| Compound | Space group | System | Method | Result |
|---|---|---|---|---|
| Ti6O | P-31m | +3.6% uniaxial strain along [0001], other dimensions held | DFT (r2SCAN) | average nearest-neighbor distance 2.111 Å; minimum distance from O to its nearest neighbors 2.111 Å; maximum first-shell bond length around oxygen 2.111 Å |
| Ca3Ta2O8 | C2/m | on the lattice of Ca3V2O8 | DFT (r2SCAN) | average nearest-neighbor distance 1.918 Å; mean distance d_avg of the 4 nearest atoms from the Ta site 1.824 Å |
| YNi2P2 | P-3m1 | on the lattice of ScNi2P2 | DFT (r2SCAN) | average nearest-neighbor distance 2.256 Å; mean distance d_avg of the 6 nearest atoms from the Y site 2.717 Å |
| hexagonal niobium diboride | - | +3.6% shear strain between [11-20] and [0001] | DFT (r2SCAN) | average nearest-neighbor distance 1.996 Å; minimum distance from Nb to its nearest neighbors 2.405 Å; maximum first-shell bond length around niobium 2.481 Å |
| GaAl₂P₃ | P3m1 | -3.6% biaxial strain in the (0001) plane, other dimensions held | DFT (r2SCAN) | average nearest-neighbor distance 2.304 Å; minimum distance from Al to its nearest neighbors 2.303 Å; maximum first-shell bond length around aluminum 2.334 Å |
| YScIn2N4 | R-3m | +1.6% uniaxial strain along [0001], other dimensions held | DFT-PBEsol | average nearest-neighbor distance 2.327 Å; minimum distance from Sc to its nearest neighbors 2.280 Å; maximum first-shell bond length around scandium 2.280 Å |
| LaNiP | I41md | on the lattice of LaNiAs | DFT (r2SCAN) | average nearest-neighbor distance 2.617 Å; mean distance d_avg of the 3 nearest atoms from the P site 2.392 Å |
| In3GaAl3As7 | R3m | on the lattice of In3GaAl3Sb7 | DFT (r2SCAN) | average nearest-neighbor distance 2.688 Å; mean distance d_avg of the 4 nearest atoms from the As site 2.744 Å |
| magnesium selenate | I4̄ | +1.5% biaxial strain in the (001) plane, other dimensions held | DFT (r2SCAN) | average nearest-neighbor distance 1.688 Å; minimum distance from O to its nearest neighbors 1.636 Å; maximum first-shell bond length around oxygen 1.636 Å |
| InAl | P-1 | on the lattice of InSn | DFT-PBEsol | average nearest-neighbor distance 3.206 Å; mean distance d_avg of the 12 nearest atoms from the Al site 3.335 Å |
| CaMg2H6 | P4/mmm | on the lattice of SrMg2H6 | hybrid DFT (HSE06) | average nearest-neighbor distance 2.005 Å; mean distance d_avg of the 12 nearest atoms from the Ca site 2.547 Å |
| SrMg₂Zr₂O₇ | Imm2 | on the lattice of SrMg2Ti2O7 | DFT (r2SCAN) | average nearest-neighbor distance 2.047 Å; mean distance d_avg of the 5 nearest atoms from the Zr site 2.000 Å |
| Sr₂Zn₃CdO₆ | C2 | on the lattice of Ba2Zn3CdO6 | hybrid DFT (HSE06) | average nearest-neighbor distance 2.138 Å; mean distance d_avg of the 8 nearest atoms from the Sr site 2.805 Å |
| AgBS₂ | C2/c | -3% biaxial strain in the (001) plane, other dimensions held | HSE06+D3 | average nearest-neighbor distance 2.015 Å; minimum distance from Ag to its nearest neighbors 2.367 Å; maximum first-shell bond length around silver 2.367 Å |
| La₃Bi₆SbAs₂ | C2/m | +1% biaxial strain in the (010) plane, other dimensions held | DFT (r2SCAN) | average nearest-neighbor distance 3.262 Å; minimum distance from As to its nearest neighbors 3.191 Å; maximum first-shell bond length around arsenic 3.653 Å |
| Mg₂AgAlSe₄ | I4̄2m | +2.4% biaxial strain in the (001) plane, other dimensions held | DFT (r2SCAN) | average nearest-neighbor distance 2.508 Å; minimum distance from Al to its nearest neighbors 2.420 Å; maximum first-shell bond length around aluminum 2.420 Å |
| NbPd4 | I4/m | -1.5% biaxial strain in the (001) plane, other dimensions held | DFT (r2SCAN) | average nearest-neighbor distance 2.737 Å; minimum distance from Nb to its nearest neighbors 2.737 Å; maximum first-shell bond length around niobium 2.778 Å |
| HfMnRu₂ | P4/mmm | on the lattice of NbMnRu2 | DFT (r2SCAN) | average nearest-neighbor distance 2.674 Å; mean distance d_avg of the 14 nearest atoms from the Hf site 2.851 Å |
| YInN2 | I41/amd | on the lattice of ScInN2 | DFT (r2SCAN) | average nearest-neighbor distance 2.266 Å; mean distance d_avg of the 6 nearest atoms from the Y site 2.306 Å |
| CsZn₄BiAs₂ | P4/mmm | +2% uniaxial strain along [001], other dimensions held | DFT (r2SCAN) | average nearest-neighbor distance 2.733 Å; minimum distance from As to its nearest neighbors 2.521 Å; maximum first-shell bond length around arsenic 2.521 Å |
| stannite copper zinc tin sulfide | - | +2.25% uniaxial strain along [100], other dimensions held | DFT (r2SCAN) | average nearest-neighbor distance 2.338 Å; minimum distance from S to its nearest neighbors 2.313 Å; maximum first-shell bond length around sulfur 2.454 Å |
| V₃Mo₃Sn₂ | R32 | on the lattice of V3Mo3Ge2 | DFT (r2SCAN) | average nearest-neighbor distance 2.476 Å; mean distance d_avg of the 12 nearest atoms from the Sn site 2.701 Å |
| Ag₂PtCu₂Al₃ | Cmm2 | on the lattice of Ir2PtCu2Al3 | DFT-PBEsol | average nearest-neighbor distance 2.559 Å; mean distance d_avg of the 12 nearest atoms from the Ag site 2.674 Å |
| Cd2MnI6 | P-31m | on the lattice of Ca2MnI6 | r2SCAN+rVV10 | average nearest-neighbor distance 2.973 Å; mean distance d_avg of the 6 nearest atoms from the Cd site 3.032 Å |